Computed values

RPBE predicts that tetragonal Mo3B2 (P4/mbm, #127) (remark: not checked against measurements) has a Fermi surface area summed over both spins of 33.9 Å⁻², a mean Fermi velocity of 5.54 ×10⁵ m/s and a density of states at the Fermi level of 0.499 states/(eV atom).
HSE06 predicts that hexagonal Mg2Cu3Si (P63/mmc, #194) (remark: not checked against measurements) has a Fermi surface area summed over both spins of 20.4 Å⁻², a mean Fermi velocity of 10.1 ×10⁵ m/s and a density of states at the Fermi level of 0.182 states/(eV atom).
RPBE gives cubic LiRhAl2 (Fm-3m, #225) (remark: not checked against measurements) a Fermi surface area summed over both spins of 35.7 Å⁻², a mean Fermi velocity of 8.65 ×10⁵ m/s and a density of states at the Fermi level of 0.378 states/(eV atom).
r²SCAN+SOC gives cubic elemental magnesium (Mg) (Im-3m, #229) (remark: not checked against measurements; the lattice has imaginary phonons at 295 K in one or more functionals) a Fermi surface area summed over both spins of 33.5 Å⁻², a mean Fermi velocity of 12.7 ×10⁵ m/s and a density of states at the Fermi level of 0.386 states/(eV atom).
HSE06 gives CsCl-type RhBe (remark: not checked against measurements) a Fermi surface area summed over both spins of 49.0 Å⁻², a mean Fermi velocity of 11.4 ×10⁵ m/s and a density of states at the Fermi level of 0.282 states/(eV atom).
HSE06 predicts that hexagonal CaPt5 (P6/mmm, #191) (remark: not checked against measurements) has a Fermi surface area summed over both spins of 26.8 Å⁻², a mean Fermi velocity of 7.53 ×10⁵ m/s and a density of states at the Fermi level of 0.433 states/(eV atom).
HSE06 gives Heusler Rh2CuSn (Fm-3m) (remark: not checked against measurements) a Fermi surface area summed over both spins of 23.4 Å⁻², a mean Fermi velocity of 8.93 ×10⁵ m/s and a density of states at the Fermi level of 0.308 states/(eV atom).
RPBE gives orthorhombic RuSb (Pnma, #62) (remark: not checked against measurements) a Fermi surface area summed over both spins of 24.8 Å⁻², a mean Fermi velocity of 3.11 ×10⁵ m/s and a density of states at the Fermi level of 1.26 states/(eV atom).
RPBE gives β-molybdenum monoboride (remark: not checked against measurements) a Fermi surface area summed over both spins of 41.9 Å⁻², a mean Fermi velocity of 6.46 ×10⁵ m/s and a density of states at the Fermi level of 0.475 states/(eV atom).
r2SCAN predicts that B2 TiRh (remark: not checked against measurements; the lattice has imaginary phonons at 295 K in one or more functionals) has a Fermi surface area summed over both spins of 57.0 Å⁻², a mean Fermi velocity of 4.23 ×10⁵ m/s and a density of states at the Fermi level of 1.36 states/(eV atom).
r²SCAN+SOC gives tetragonal CaNi2P2 (I4/mmm, #139) (remark: not checked against measurements) a Fermi surface area summed over both spins of 24.8 Å⁻², a mean Fermi velocity of 5.47 ×10⁵ m/s and a density of states at the Fermi level of 0.407 states/(eV atom).
r²SCAN+SOC gives B20 RhSi (P213) (remark: not checked against measurements) a Fermi surface area summed over both spins of 3.91 Å⁻², a mean Fermi velocity of 3.30 ×10⁵ m/s and a density of states at the Fermi level of 0.124 states/(eV atom).
PBEsol gives cubic NiZnSb (F-43m, #216) (remark: not checked against measurements) a Fermi surface area summed over both spins of 31.3 Å⁻², a mean Fermi velocity of 9.02 ×10⁵ m/s and a density of states at the Fermi level of 0.369 states/(eV atom).
PBEsol gives cubic ScRu3C (Pm-3m, #221) (remark: not checked against measurements) a Fermi surface area summed over both spins of 25.1 Å⁻², a mean Fermi velocity of 4.49 ×10⁵ m/s and a density of states at the Fermi level of 0.607 states/(eV atom).
LAK gives Cu2Sb (P4/nmm) (remark: not checked against measurements) a Fermi surface area summed over both spins of 25.9 Å⁻², a mean Fermi velocity of 10.2 ×10⁵ m/s and a density of states at the Fermi level of 0.262 states/(eV atom).
RPBE predicts that tetragonal calcium nickel nitride (CaNiN) (P42/mmc, #131) (remark: not checked against measurements) has a Fermi surface area summed over both spins of 21.2 Å⁻², a mean Fermi velocity of 4.29 ×10⁵ m/s and a density of states at the Fermi level of 0.478 states/(eV atom).